DFT results

1. C34H20F4O2 (P-1), at 6 GPa: HSE06+D3(BJ) (remark: doubtful) harmonic mean of the directional hole effective masses 1.266 m₀
2. C₂Cl₁₆Si₆ (P1̄, #2): r²SCAN+D3(BJ)-ATM (remark: doubtful) harmonic mean of the directional hole effective masses 5.564 m₀
3. NaSnCl3 (Cm): WC (remark: doubtful) harmonic mean of the directional hole effective masses 1.176 m₀
4. AgCd₂GaS₄ (Pmn2₁, #31): r2SCAN meta-GGA harmonic mean of the directional hole effective masses 0.519 m₀
5. KNaPH (P3m1), +3% uniaxial strain along [11-20], other dimensions held: DFT (PBEsol) harmonic mean of the directional hole effective masses 1.133 m₀, strain-induced change in total energy 2.242 meV per atom, uniaxial stress (tension positive) 1.310 GPa
6. P3Cl14Br (I4/m), -3% uniaxial strain along [110]: HSE06 hybrid DFT (remark: doubtful) harmonic mean of the directional hole effective masses 5.217 m₀
7. Mg2HfZrN4 (P2/m): MGGAC harmonic mean of the directional hole effective masses 0.500 m₀
8. AgF₂H (R3̄m, #166), -1% biaxial strain parallel to (0001): DFT-LDA (remark: doubtful) harmonic mean of the directional hole effective masses 5.341 m₀
9. MgPb₃S₄ (C2/m, #12), +2% biaxial strain parallel to (001): rSCAN harmonic mean of the directional hole effective masses 0.273 m₀
10. Pb₂CdSnTe₄ (R3m, #160): r2SCAN meta-GGA harmonic mean of the directional hole effective masses 0.247 m₀
11. AlAsO₄ (C222₁, #20), -3% biaxial strain parallel to (001): HLE16 harmonic mean of the directional hole effective masses 3.492 m₀
12. KGeP (R3m): r2SCAN meta-GGA harmonic mean of the directional hole effective masses 0.410 m₀
13. BeCu₂F₄ (I4̄2m, #121): SCAN (remark: doubtful) harmonic mean of the directional hole effective masses 4.399 m₀
14. ZnTe (P6₄22, #181), -3.6% (112̄0) biaxial strain, out-of-plane dimension fixed: DFT (PBEsol) harmonic mean of the directional hole effective masses 0.137 m₀, strain-induced change in total energy 30.79 meV per atom, mean biaxial stress (tension positive) -5.749 GPa; vs measured: unstrained ZnTe (zinc blende, F-43m): hole mass = 0.6 m_e (single value)
15. ordered Sc₀.₆In₀.₂Al₀.₂N (R3m, #160), +1.5% biaxial strain parallel to (101̄0): r2SCAN meta-GGA harmonic mean of the directional hole effective masses 0.665 m₀, strain-induced change in total energy 6.409 meV per atom, mean biaxial stress (tension positive) 6.321 GPa
16. YVS₄ (I4₁/a, #88): DFT (PBEsol) harmonic mean of the directional hole effective masses 1.134 m₀
17. KAlSe2 (I4/mcm), -2.4% biaxial strain in the (001) plane: DFT (PBEsol) harmonic mean of the directional hole effective masses 0.746 m₀, 50th-percentile optical transition energy 5.803 eV, strain-induced change in total energy 5.779 meV per atom, mean biaxial stress (tension positive) -1.561 GPa
18. C₆Cl₆ (P2₁/c, #14): r²SCAN+D3(BJ) harmonic mean of the directional hole effective masses 3.122 m₀
19. Hf5SnN8 (F-43m): DFT (PBEsol) harmonic mean of the directional hole effective masses 0.557 m₀, GH 100.4 GPa, aggregate Young's modulus Y (VRH) 261.1 GPa, C11 320.0 GPa, C12 166.4 GPa
20. ordered In₀.₅Al₁.₅S₀.₅Te₂.₅ (Cm, #8): r2SCAN meta-GGA harmonic mean of the directional hole effective masses 0.503 m₀
21. Rb₈AgAuBr₆ (Immm, #71): DFT (PBEsol) (remark: doubtful) harmonic mean of the directional hole effective masses 2.027 m₀
22. RbCdCO₃H (P6̄m2, #187), lattice fixed to that of KCdCO₃H: DFT (PBEsol) (remark: doubtful) harmonic mean of the directional hole effective masses 3.718 m₀
23. Sc₃InAl₂N₆ (Amm2, #38): DFT (PBEsol) (remark: doubtful) harmonic mean of the directional hole effective masses 0.572 m₀
24. CTe₂ (P4₂/mnm, #136): HSE06+D3 harmonic mean of the directional hole effective masses 0.662 m₀